First-principles data

| crystal | space group | theory | remark | result |
|---|---|---|---|---|
| Ti3WIr2 | P4/mmm | r²SCAN | - | density of states at the Fermi energy 0.59 per eV per atom |
| tetragonal protactinium iron platinum silicide (Pa2FePt3Si4) | P-4m2 | r²SCAN | - | PDOS(E_F) of protactinium 6d orbitals per eV per atom of Pa 0.21; PDOS(E_F) of protactinium 5f orbitals per eV per atom of Pa 0.83; PDOS(E_F) of iron 3d orbitals per eV per atom of Fe 0.41; PDOS(E_F) of platinum 5d orbitals per eV per atom of Pt 0.097; PDOS(E_F) of silicon 3p orbitals per eV per atom of Si 0.12 |
| BaBi2F8 | C2/m | r²SCAN | elastically unstable | 46 component of the elastic stiffness tensor in Voigt notation 6.0 GPa |
| orthorhombic intermetallic Y2RhAu | Amm2 | r²SCAN | - | ⟨q_Bader⟩(Y) 1.67 e; ⟨q_Bader⟩(Rh) -1.67 e; ⟨q_Bader⟩(Au) -1.66 e |
| rhombohedral intermetallic CaMg2Au4Zn | R-3m | r²SCAN | - | interband ε_2 at 3 eV 7.9; interband ε_2 at 5 eV 3.2 |
| TlBiMnBr6 | P-31c | r2SCAN+U+rVV10 | - | thallium electric field gradient (V_zz) -0.93 ×10²¹ V/m²; (V_xx − V_yy)/V_zz at the Tl site 0.00; bismuth electric field gradient (V_zz) 0.64 ×10²¹ V/m²; (V_xx − V_yy)/V_zz at the Bi site 0.00; Bi NQCC (absolute value) 6.54 MHz; highest zero-field quadrupole resonance frequency of the Bi nuclei 1.09 MHz |
| Pb4Fe3O8Br | P4/mmm | r2SCAN+U shifted to the HSE06 gap | - | ordinary-ray index of refraction at a wavelength of 589 nm 2.63; refractive index for 589 nm light polarised parallel to the c-axis 2.60 |
| triclinic intermetallic La3RuSn | P-1 | r²SCAN | - | La 5d PDOS per atom integrated over occupied states 2.2; centre of gravity of the occupied La 5d states with respect to the Fermi energy -1.82 eV; La 4f PDOS per atom integrated over occupied states 0.2; centre of gravity of the occupied La 4f states with respect to the Fermi energy -1.66 eV; Ru 4d PDOS per atom integrated over occupied states 7.3; centre of gravity of the occupied Ru 4d states with respect to the Fermi energy -2.34 eV |
| monoclinic potassium thallium plutonium sulfide (K3TlPu2S6) | C2/m | r2SCAN+rVV10 | - | K 3p PDOS per atom integrated over occupied states 6.0; occupied K 3p band center relative to the valence band maximum -13.51 eV; Tl 6s PDOS per atom integrated over occupied states 1.9; occupied Tl 6s band center relative to the valence band maximum -3.51 eV; Tl 6p PDOS per atom integrated over occupied states 1.0; Pu 6d PDOS per atom integrated over occupied states 2.4 |
| trigonal intermetallic La4Ag3Zn2 | P-3m1 | r²SCAN | - | intensity reflection coefficient at 450 nm 55 %; intensity reflection coefficient at 550 nm 64 %; intensity reflection coefficient at 633 nm 64 %; intensity reflection coefficient at 650 nm 64 % |
| monoclinic C7H9BO3 | P2_1/c | r2SCAN+rVV10 | - | boron electric field gradient (V_zz) 3.06 ×10²¹ V/m²; (V_xx − V_yy)/V_zz at the B site 0.47; B NQCC (absolute value) 3.00 MHz; highest zero-field quadrupole resonance frequency of the B nuclei 1.55 MHz |
| orthorhombic RbF·H2O | Pnma | r²SCAN | - | average volume per atom 14 A^3/atom |